Calculated properties

HSE06 predicts that CaRuPtSi2 (I-4m2) has a min. optical phonon freq. at Γ (imag. as negative) of 148.3 cm-1.
PET-MAD-S 1.6 (machine-learned potential) predicts that LaNi2As2 (I4/mmm) (-1.5% biaxial strain in the (001) plane) has a min. optical phonon freq. at Γ (imag. as negative) of 53.36 cm-1.
r2SCAN gives Ca2N2F (C2/c) (+2% biaxial strain in (001), no Poisson relaxation) a min. optical phonon freq. at Γ (imag. as negative) of 142.3 cm-1.
rev-vdW-DF2 gives Sb4Se3 (R-3m) a min. optical phonon freq. at Γ (imag. as negative) of 31.96 cm-1.
PBEsol predicts that Ta2MoW3 (Cmmm) has a min. optical phonon freq. at Γ (imag. as negative) of 62.40 cm-1, an electron-phonon coupling strength λ of 0.233 and a mean free path of electrons at 300 K of 18.72 nm.
PET-OMat-S (machine-learned potential) predicts that Au3PSSe3 (Cm) has a min. optical phonon freq. at Γ (imag. as negative) of 31.63 cm-1.
PBEsol gives Ti2MoZr6N3 (C2/m) a min. optical phonon freq. at Γ (imag. as negative) of 79.04 cm-1.
PBEsol gives In2Ga2AlAs5 (Imm2) a min. optical phonon freq. at Γ (imag. as negative) of 48.08 cm-1.